1. trigonal WNbSe₂Te₂ (#156), point defect Bi_{Nb}, 1 in every 4 substituted: r²SCAN+rVV10 electronic DOS in a window of about ±0.4 eV centered on the Fermi energy 0.330 states/eV per atom